Simulation summary

orthorhombic La₄NSbSn in Cmcm / r²SCAN+rVV10 / net spin moment (with spin-orbit coupling) 1.48 μB per formula unit
CaGa2Sb2O7 in R32 / DFT (r2SCAN) / volume 15.9 Å³ per atom